Simulation summary

* tetragonal MoPr2O6 (I41/acd, #142): r²SCAN shifted to the HSE06 gap ordinary index n_o at 589 nm (E ⊥ c) 2.12, n_c(589 nm) 2.19
* MgPb2Na2O6 (C2/m, #12): r²SCAN shifted to the HSE06 gap principal refractive index at 589 nm (axis nearly normal to the ab plane) 1.93, n_b(589 nm) 2.10, refractive index at 589 nm in a direction 4° from the a axis 2.10
* ScSr3P3 (P21/c, #14): r²SCAN+rVV10 shifted to the HSE06 gap index of refraction at 589 nm for light polarized 28° from the c-axis 2.89, n_b(589 nm) 3.03, refractive index at 589 nm in a direction 35° from the a axis 3.05
* CH5ClNO3PZn (P21/c, #14): r²SCAN+rVV10 shifted to the HSE06 gap refractive index at 589 nm for light polarized almost perpendicular to the bc plane 1.64, index of refraction at 589 nm for light polarized 6° from the c-axis 1.65, n_b(589 nm) 1.65
* PuLaCl6 (P-6, #174): r²SCAN+rVV10 shifted to the HSE06 gap ordinary index n_o at 589 nm (E ⊥ c) 1.86, n_c(589 nm) 1.91
* Cs2Pt3NpS6 (Fmmm): r²SCAN+rVV10 shifted to the HSE06 gap refractive index n_a at 589 nm 3.25, n_b(589 nm) 2.56, n_c(589 nm) 3.41
* Cs2H3PO8Se (P21/c, #14): r²SCAN shifted to the HSE06 gap index of refraction at 589 nm for light polarized 29° from the c-axis 1.55, refractive index at 589 nm in a direction 28° from the a axis 1.57, n_b(589 nm) 1.58
* WTlCsS4 (P21/m, #11): r²SCAN+rVV10 shifted to the HSE06 gap index of refraction at 589 nm for light polarized 7° from the c-axis 2.43, n_b(589 nm) 2.59, refractive index at 589 nm for light polarized almost perpendicular to the bc plane 2.63
* strontium orthotellurate (R-3, #148): r²SCAN shifted to the HSE06 gap ordinary index n_o at 589 nm (E ⊥ c) 1.79, n_c(589 nm) 1.78
* Ba3P3N7 (P2/c, #13): r²SCAN shifted to the HSE06 gap n_b(589 nm) 2.14, index of refraction at 589 nm for light polarized 3° from the c-axis 2.14, refractive index at 589 nm for light polarized almost perpendicular to the bc plane 2.20
* MgCeSr2S5 (Cmc21, #36): r²SCAN shifted to the HSE06 gap refractive index n_a at 589 nm 2.67, n_b(589 nm) 2.68, n_c(589 nm) 2.49
* MoW2RbO8 (P-3m1, #164): r²SCAN+U shifted to the HSE06 gap ordinary index n_o at 589 nm (E ⊥ c) 2.04, n_c(589 nm) 2.01
* BaAcNpN4 (I4mm): r²SCAN shifted to the HSE06 gap with spin–orbit coupling ordinary index n_o at 589 nm (E ⊥ c) 3.24, n_c(589 nm) 3.04
* C18H24N10O12Zn (P-1): r²SCAN+rVV10 shifted to the HSE06 gap refractive index n at 24° from [010] (λ = 589 nm) 1.51, refractive index at 589 nm in a direction 40° from the a axis 1.85, index of refraction at 589 nm for light polarized 36° from the c-axis 2.04
* BaHf(BO3)2 (R-3): r²SCAN shifted to the HSE06 gap ordinary index n_o at 589 nm (E ⊥ c) 1.80, n_c(589 nm) 1.72
* Gd2Si2O7 (C2/m): r²SCAN shifted to the HSE06 gap index of refraction at 589 nm for light polarized 4° from the c-axis 1.72, n_b(589 nm) 1.77, refractive index at 589 nm for light polarized almost perpendicular to the bc plane 1.78